Simulation summary

r2SCAN+rVV10 run on CrTe5 (space group P2/m, #10) finished: nearest-neighbour bond length d(Cr–Te) = 2.71 Å, shortest Te–Te distance = 3.00 Å